- rhombohedral GaB12C2 (R-3m, no. 166), -1.2% strain applied along the [0001] axis: DFT (PBEsol) E(ε) − E(0) 1.740 meV per atom, uniaxial stress (tension positive) -5.584 GPa
- Ru4GeSi3 (R3), +2.4% uniaxial strain along [0001]: DFT (PBEsol) E(ε) − E(0) 7.485 meV per atom, uniaxial stress (tension positive) 7.590 GPa
- orthorhombic Ni2FeCr (Pmmm, no. 47), -0.8% (001) biaxial strain: MEAM (force field) E(ε) − E(0) 1.332 meV per atom, average in-plane stress (σxx + σyy)/2 (tensile > 0) -2.358 GPa
- tetragonal LaSmSb2Te2 (P4mm, no. 99), -0.75% (100) biaxial strain: PET-OMat-S (machine-learned potential) E(ε) − E(0) 0.980 meV per atom, average in-plane stress (σxx + σyy)/2 (tensile > 0) -0.693 GPa
- InGaAsSb (Pm), +3% shear strain between [100] and [010]: PET-OMAD-S (machine-learned potential) E(ε) − E(0) 2.123 meV per atom, stress in shear 0.793 GPa
- orthorhombic Hf2SnBaO6 (Pmm2, no. 25), +0.8% (001) biaxial strain: r2SCAN meta-GGA E(ε) − E(0) 1.530 meV per atom, average in-plane stress (σxx + σyy)/2 (tensile > 0) 2.369 GPa
- Au5Sn (R32), +1.5% biaxial strain in the (0001) plane: PET-OMat-S (machine-learned potential) E(ε) − E(0) 1.944 meV per atom, average in-plane stress (σxx + σyy)/2 (tensile > 0) 1.032 GPa
- cubic CaF2, -0.5% (111) biaxial strain: PET-MAD-S 1.6 (machine-learned potential) E(ε) − E(0) 0.228 meV per atom, average in-plane stress (σxx + σyy)/2 (tensile > 0) -0.588 GPa
- B1 MgSe, +2.4% (111) biaxial strain: PBE+D4 E(ε) − E(0) 10.15 meV per atom, average in-plane stress (σxx + σyy)/2 (tensile > 0) 3.142 GPa
- trigonal ordered Ga0.5Al0.5N (P3m1, no. 156), -1.6% (11-20) biaxial strain: CHGNet 0.3.0 (machine-learned potential) E(ε) − E(0) 4.660 meV per atom, average in-plane stress (σxx + σyy)/2 (tensile > 0) -4.072 GPa
- ZrTiSe4 (P2/m), +3% biaxial strain in the (100) plane, other dimensions held: PBE+D3(BJ) E(ε) − E(0) 15.44 meV per atom, average in-plane stress (σxx + σyy)/2 (tensile > 0) 3.610 GPa
- monoclinic ordered W0.5Mo0.5Pt (Pm, no. 6), +4.5% strain applied along the [001] axis: PET-MAD-S 1.6 (machine-learned potential) E(ε) − E(0) 25.35 meV per atom, uniaxial stress (tension positive) 11.21 GPa
- rhombohedral ZrCs2Br3I3 (R3m, no. 160), +2% (0001) biaxial strain: MACE-MPA-0 (machine-learned potential) E(ε) − E(0) 1.431 meV per atom, average in-plane stress (σxx + σyy)/2 (tensile > 0) 0.234 GPa
- tetragonal Zn2Ni5Fe3 (P4/mmm, no. 123), sheared by +2.25% between the [100] and [001] axes: MACE-MPA-0 (machine-learned potential) E(ε) − E(0) 2.021 meV per atom, stress in shear 2.442 GPa
- monoclinic Ti2SrBaO6 (Cm, no. 8), -1% strain applied along the [010] axis: rigid-ion Morse (force field) (remark: doubtful) E(ε) − E(0) 0.563 meV per atom, uniaxial stress (tension positive) -1.486 GPa
- ScTaO4 (Cmmm), -0.8% biaxial strain in the (001) plane: MACE-MPA-0+D3(BJ) (machine-learned potential) E(ε) − E(0) 1.761 meV per atom, average in-plane stress (σxx + σyy)/2 (tensile > 0) -2.981 GPa